Calculated properties

InGaZnO₄ quenched into the amorphous state at 3 K ps⁻¹, O atom (bonded to 2 Ga and 1 Zn; 2.33 Å from the defect) at an O vacancy with one H 4.4 Å away (charge +1; as H on metal; the missing O was bonded to 2 Ga and 1 Zn; the metals nearest to the vacant site are Ga at 1.8 Å, Ga at 2.0 Å, Zn at 2.7 Å, Zn at 2.9 Å and Zn at 3.2 Å) by DFT (r2SCAN) (remark: not checked against measurements; a learned potential made the glass; without the cell's charged background, about 0.2 eV higher per unit of positive charge; with the core hole its sign may differ) → initial-state O 1s core-level binding energy shift relative to the O average in the defect-free film 0.41 eV, initial-state contribution to the O 1s binding energy shift, referenced to the same atom with no defect present -0.03 eV
hydroxylated m-HfO₂(1̄11) with 2.3 terminal and 2.3 bridging OH per nm², reaction O-H* + O-InMe2* → (O)2InMe* + CH4 (later ligand exchange; following O-H* + InMe3 → O-InMe2* + CH4; the grafted In is bonded to one O and one OH of the surface), 1.31 nm² supercell by r²SCAN+rVV10 → slab HOMO energy vs. vacuum before reaction -6.46 eV, vacuum-referenced LUMO level of the slab prior to the reaction -1.91 eV, change in outward electric dipole moment per cell on forming the activated complex from the unreacted surface 0.11 e Å
alpha-Al₂O₃, Hf–C complex (Hf_Al–C_O), q = +1 by DFT (r2SCAN) (remark: such values missed their lab check, which had only other elements) → initial-state Al 2p core-level binding energy shift relative to the pristine crystal for an atom 2.1 Å from the defect center 0.07 eV, initial-state Al 2p core-level binding energy shift relative to the pristine crystal for an atom 2.2 Å from the defect center -0.19 eV, initial-state Al 2p core-level binding energy shift relative to the pristine crystal for an atom 2.7 Å from the defect center -0.11 eV, initial-state Al 2p core-level binding energy shift relative to the pristine crystal for an atom 3.0 Å from the defect center 0.47 eV
oxygen adatom on phosphorus-precovered rhodium (111) (6.0 × 10¹⁴ P atoms/cm²), surface cell area 1.01 nm² by r²SCAN+rVV10//rev-vdW-DF2 (remark: the same calculation in rev-vdW-DF2 missed its lab check on clean surfaces; the slab's lower magnetic state isn't used) → E_f (vs. H₂O(g), H₂(g)) -0.03 eV, change in adsorption energy relative to the clean surface (positive = weaker binding) -0.20 eV
the gas-phase reaction LaCp2(OSiMe3) → LaCp2 + OSiMe3 by a collision-limit estimate on ωB97M-V//PBE0-D3(BJ) (remark: not checked against measurements) → log10 of an upper bound on the high-pressure rate constant in s⁻¹ at 200 °C -41.9, log10 of an upper bound on the high-pressure rate constant in s⁻¹ at 300 °C -31.1, log10 of an upper bound on the high-pressure rate constant in s⁻¹ at 400 °C -23.6
single-layer PtS₂ stacked on polar single-layer CuGaP₂Se₆, √3×√3/1×1 supercell, twist angle 30°, polar layer strained to match, its polarization pointing toward PtS₂, which is on its Cu side by rev-vdW-DF2 (remark: not checked against measurements; the polarity is only the starting one, as the polar layer doesn't keep both) → E_v vs. top-surface vacuum level -5.525 eV, conduction band edge E_c relative to the vacuum level on the upper side -4.872 eV
Nb₂N (space group P3̄1m, trigonal), Cr diffusing by the vacancy mechanism, Nb-site substitutional–vacancy pair, vacancy also on the Nb site by optB86b-vdW on r²SCAN geometries (remark: the same calculation in r2SCAN missed its lab check) → Q at fixed vacancy concentration 2.67 eV
InAs, substitutional Mo on the In site (Mo_In), q = +1, 2 unpaired spins by hybrid DFT (HSE06) → molybdenum–arsenic distance for the 4 closest arsenic neighbors 2.49 Å, spring constant along the Mo–As axis for each of the 4 nearest As atoms 7.1 eV/Å²
the reaction H2O* → OH* + H* on Ru(0001) precovered with 2.9 CH2CHCH2 per nm², 1.02 nm² cell by RPBE//rev-vdW-DF2 (remark: not checked against measurements) → reaction energy E_rxn, non-interacting separate adsorbates -0.31 eV
a-In–Ga–Zn–O with cation ratio In:Ga:Zn = 1:2:1, O atom (bonded to 3 Ga; 2.48 Å from the defect) at an O vacancy holding one H (charge -1; as H on metal; the missing O was bonded to 1 In, 1 Ga and 1 Zn; nearest metals Ga at 1.8 Å, Zn at 2.1 Å, In at 2.6 Å, Zn at 3.0 Å and Ga at 3.2 Å) by DFT (r2SCAN) (remark: not checked against measurements; a learned potential made the glass; it may ionize in a larger cell; metals trap two of the electrons, and in HSE06 such forms are almost never as stable as charge +1; without the cell's charged background, about 0.2 eV higher per unit of positive charge; with the core hole its sign may differ) → initial-state O 1s core-level binding energy shift relative to the O average in the defect-free film 0.71 eV, initial-state contribution to the O 1s binding energy shift, referenced to the same atom with no defect present 0.01 eV
monoclinic ZrO2 (space group P21/c), Hf on Zr's site next to Ta on Zr's site, charge +1, atom: Ta with 7 O at 1.94 to 2.22 Å, part of the defect by r²SCAN ΔSCF (remark: such values missed their lab check, which had only other elements; the frozen core may make Ta's shifts 10 to 20% too large) → Ta 4f XPS chemical shift vs. Ta on the Zr site (q = +1) -0.01 eV, initial-state contribution to the Ta 4f core-level shift relative to substitutional Ta on the Zr site in charge state +1 -0.01 eV, final-state relaxation contribution to the Ta 4f BE shift (reference: Ta on the Zr sublattice at charge +1) 0.00 eV
adsorbate-free Al(111), band of the rock of CH3 bonded to Si (the highest in wavenumber of 3 such; 3 modes per cell) at the reacting site after the step SiMe3(NMe2) → SiMe3* + NMe2*, cell area 1.1 nm² by rev-vdW-DF2 (remark: such values missed their lab check in r2SCAN+rVV10; the product may have lower forms) → intensity-weighted ⟨ν̃_harm⟩ 811 cm⁻¹
a-Si₃N₄ slab carrying 4.3 F and 4.3 NH per nm² of surface, etch step (*N)SiF3 + H(g) → *N• + SiHF3(g) (H• breaking the last Si-N back bond, from the Si side; once the site has reacted with 2 HF), before the step the site Si has bonds of 1.57, 1.58 and 1.58 (to F) and 1.67 Å (to N), of which the 1.67 Å one breaks, 1.16 nm² slab cell by r²SCAN+rVV10 (remark: this method missed its lab check on barriers; any barrier to the etchant's arrival is left out; its edge-sharing tetrahedra may be unusually reactive; no saddle was found; one patch of a glass that a learned potential made; one site of one small amorphous model; semilocal DFT tends to lower or remove radicals' barriers; the surface is metastable, as it has a lower form) → energy barrier from the adsorbed reactants to the transition state 1.19 eV, overall reaction barrier, taken as the greatest climb from any state to a later one on the energy profile including desorption 1.19 eV
SiO₂(101) surface in the α-cristobalite phase with a silanol number of 4.9 OH/nm² (single silanols), etch step (*CH2)SiF(CH3)2 + HF(g) + H2O(g) → *CH3 + H2O(g) + SiF2(CH3)2(g) (HF breaking the last Si-C back bond, with H2O as the proton's relay), 1.63 nm² surface cell by r²SCAN+rVV10 → zero-point energy term ΔZPE in the reaction barrier from the adsorbed state -0.08 eV, zero-point energy correction to the TS energy with respect to the isolated reactants 0.11 eV, zero-point vibrational energy (ZPVE) correction to the coadsorption energy of the two unreacted molecules 0.19 eV, ZPE correction to the reaction energy (separated reactants → separated products) 0.07 eV
bare Ta(110), ordered monolayer of the thiol C11H24OS (R-SH → RS* + ½ H2, R = 11-hydroxyundecyl), 4.35 molecules per nm², 1 per cell by rev-vdW-DF2 (remark: this kind of calculation missed its lab check; such changes were mostly too negative; its size may be too small, as electrons may leak into the layer) → work function change upon coating -3.23 eV
•Si≡C3 center with O added close to the SiO₂/4H-SiC{0001} interface of model 3, 0.7 Å deep in 4H-SiC, interface 1, Si-face (0001) 4H-SiC/SiO₂ by hybrid DFT (HSE06) (remark: one site in one model; a lower structure may be missing; this method missed its lab check) → (0/-1) charge transition level above the VBM of 4H-SiC 0.82 eV